First-principles data

1. gaseous ScCp⁻, doublet, anion of: (cyclopentadienyl)scandium: ωB97X-D3(BJ) Hirshfeld charge on Sc -0.51 e, charge on the Cp moiety from Hirshfeld population analysis -0.49 e, Sc Hirshfeld spin population 0.88, sum of Hirshfeld atomic spin populations over the Cp ligand 0.12
2. gaseous ScCl3(C2H4), name: trichloro(ethylene)scandium: ωB97X-D3(BJ) Hirshfeld charge on Sc 0.51 e, Hirshfeld (stockholder) charge of each Cl atom -0.25 e, Hirshfeld charge on the C2H4 ligand 0.24 e
3. gaseous ScO(OH)⁺, doublet, cation of: hydroxooxoscandium: ωB97X-D3(BJ) Hirshfeld charge on Sc 1.30 e, Hirshfeld (stockholder) charge of the terminal O directly attached to the central Sc -0.19 e, charge on the hydroxy group from Hirshfeld population analysis -0.11 e, Sc Hirshfeld spin population 0.03, Hirshfeld atomic spin population of the lone oxygen atom on the central scandium 0.94, unpaired spin population on the hydroxyl ligand from Hirshfeld analysis 0.03
4. gaseous ScCl3(SMe2)⁺, doublet, cation of: trichloro(dimethyl sulfide)scandium: ωB97X-D3(BJ) Hirshfeld charge on Sc 0.66 e, minimum Hirshfeld atomic charge q(Cl) -0.18 e, maximum Hirshfeld atomic charge q_max(Cl) -0.10 e, Hirshfeld charge on the dimethyl sulfide ligand 0.81 e, Sc Hirshfeld spin population 0.02, lowest spin population on an individual chlorine atom from Hirshfeld analysis 0.00
5. gaseous ScCl3(AsH3), name: (arsine)trichloroscandium: ωB97X-D3(BJ) Hirshfeld charge on Sc 0.46 e, Hirshfeld (stockholder) charge of each Cl atom -0.26 e, Hirshfeld charge on the arsine ligand 0.32 e
6. gaseous ScH2(OH)⁻, doublet, anion of: dihydrido(hydroxo)scandium: ωB97X-D3(BJ) Hirshfeld charge on Sc -0.05 e, net Hirshfeld charge on each monatomic H ligand of the central Sc -0.30 e, charge on the hydroxy group from Hirshfeld population analysis -0.35 e, Sc Hirshfeld spin population 0.96, Hirshfeld spin population on each terminal H atom bonded to the central Sc 0.01, unpaired spin population on the hydroxyl ligand from Hirshfeld analysis 0.02
7. gaseous ScBr, name: scandium monobromide: ωB97X-D3(BJ) (remark: a ground state's spin is unsure) Hirshfeld charge on Sc 0.30 e, Hirshfeld charge on Br -0.30 e, Sc Hirshfeld spin population 1.97, Br Hirshfeld spin population 0.03